First-principles data

| Crystal | Symmetry | Case | Theory | Result |
|---|---|---|---|---|
| MgZr<sub>2</sub>Ir<sub>3</sub> | P4/mmm | Pt at the Ir position (Pt<sub>Ir</sub>) (next to 6 Ir, 4 Mg and 4 Zr), 1 out of 12 | HSEsol | density of states within about 0.4 eV of the Fermi level 0.380 states/eV per atom |
| Sr<sub>2</sub>Pt<sub>4</sub>Zn<sub>3</sub>Al | P-4m2 | neutral Zn-site vacancy (V<sub>Zn</sub>) (4-fold site), cell size N<sub>atoms</sub> = 40 | DFT-PBEsol | density of states within about 0.4 eV of the Fermi level 0.336 states/eV per atom |
| A15 Mo<sub>3</sub>Ir | - | Sr at the Ir position (Sr<sub>Ir</sub>), 1 out of 8 | vdW-DF2 | density of states within about 0.4 eV of the Fermi level 1.117 states/eV per atom |
| Ca<sub>4</sub>PdAg | P4/mcc | - | DFT (LDA) | density of states within about 0.4 eV of the Fermi level 0.704 states/eV per atom |
| Sc<sub>4</sub>ZrCu | P4/mmm | Ni at the Cu position (Ni<sub>Cu</sub>), 1 out of 4 | vdW-DF3-opt1 | density of states within about 0.4 eV of the Fermi level 1.320 states/eV per atom |
| NbO (niobium monoxide) | Pm-3m | As at the Nb position (As<sub>Nb</sub>), 1 out of 12 | DFT-HSE06 | density of states within about 0.4 eV of the Fermi level 0.199 states/eV per atom |
| Ca<sub>3</sub>MnN<sub>4</sub> | Pmn2<sub>1</sub> | Sc at the Ca position (Sc<sub>Ca</sub>) (site 1 of 2), 1 out of 12 | DFT-HSE06 | density of states within about 0.4 eV of the Fermi level 0.004 states/eV per atom; net spin moment of the cell 5 μB; largest spin moment on one atom 1.832 μB |
| MoReS3Te | Pm | Bi substituting for Mo (3-fold site), 1 in 4 | SOGGA | density of states within about 0.4 eV of the Fermi level 0.411 states/eV per atom |